Q: What does G0W0@r2SCAN (with r2SCAN's spin-orbit coupling added) give for AgZn2AlSe4 in I-42m?
A: The calculated E<sub>g</sub>^dir (G0W0+SOC) is 2.44 eV and the calculated offset of the smallest direct gap above the band gap in G0W0 with SOC is 0.00 eV.

Task: estimate the G0W0@r2SCAN (with r2SCAN's spin-orbit coupling added) result for YSc<sub>3</sub>O<sub>6</sub> in #11.
Answer: calculated E<sub>g</sub>^dir (G0W0+SOC) 4.90 eV and calculated offset of the smallest direct gap above the band gap in G0W0 with SOC 0.00 eV

Task: estimate the G0W0@r2SCAN (with r2SCAN's spin-orbit coupling added) result for TlBS<sub>2</sub> in #166.
Answer: calculated E<sub>g</sub>^dir (G0W0+SOC) 2.81 eV and calculated offset of the smallest direct gap above the band gap in G0W0 with SOC 0.14 eV

Q: What does G0W0@r2SCAN (with r2SCAN's spin-orbit coupling added) give for Ba<sub>2</sub>PbGeO<sub>5</sub> in #4?
A: The calculated E<sub>g</sub>^dir (G0W0+SOC) is 4.26 eV and the calculated offset of the smallest direct gap above the band gap in G0W0 with SOC is 0.00 eV.

Task: estimate the G0W0@r2SCAN (with r2SCAN's spin-orbit coupling added) result for Ca<sub>3</sub>AlSb<sub>3</sub> in #62.
Answer: calculated E<sub>g</sub>^dir (G0W0+SOC) 0.93 eV and calculated offset of the smallest direct gap above the band gap in G0W0 with SOC 0.00 eV

Task: estimate the G0W0@r2SCAN (with r2SCAN's spin-orbit coupling added) result for Bi(N3)3 in R-3.
Answer: calculated E<sub>g</sub>^dir (G0W0+SOC) 3.67 eV and calculated offset of the smallest direct gap above the band gap in G0W0 with SOC 0.02 eV

Q: What does G0W0@r2SCAN (with r2SCAN's spin-orbit coupling added) give for chalcopyrite AgInTe<sub>2</sub>?
A: The calculated E<sub>g</sub>^dir (G0W0+SOC) is 0.82 eV and the calculated offset of the smallest direct gap above the band gap in G0W0 with SOC is 0.00 eV.

Task: estimate the G0W0@r2SCAN (with r2SCAN's spin-orbit coupling added) result for Sr<sub>2</sub>AgScO<sub>4</sub> in #123.
Answer: calculated E<sub>g</sub>^dir (G0W0+SOC) 3.58 eV and calculated offset of the smallest direct gap above the band gap in G0W0 with SOC 0.19 eV

Q: What does G0W0@r2SCAN (with r2SCAN's spin-orbit coupling added) give for ordered Cd<sub>0.5</sub>Zn<sub>0.5</sub>Te in #122?
A: The calculated E<sub>g</sub>^dir (G0W0+SOC) is 1.83 eV and the calculated offset of the smallest direct gap above the band gap in G0W0 with SOC is 0.00 eV.

Task: estimate the G0W0@r2SCAN (with r2SCAN's spin-orbit coupling added) result for BaZrO<sub>3</sub> in #148.
Answer: calculated E<sub>g</sub>^dir (G0W0+SOC) 6.35 eV and calculated offset of the smallest direct gap above the band gap in G0W0 with SOC 0.06 eV

Q: What does G0W0@r2SCAN (with r2SCAN's spin-orbit coupling added) give for K<sub>2</sub>ZnTe<sub>2</sub> in #72?
A: The calculated E<sub>g</sub>^dir (G0W0+SOC) is 3.52 eV and the calculated offset of the smallest direct gap above the band gap in G0W0 with SOC is 0.14 eV.

Task: estimate the G0W0@r2SCAN (with r2SCAN's spin-orbit coupling added) result for inverse perovskite Sr<sub>3</sub>GeO in #62.
Answer: calculated E<sub>g</sub>^dir (G0W0+SOC) 0.96 eV and calculated offset of the smallest direct gap above the band gap in G0W0 with SOC 0.00 eV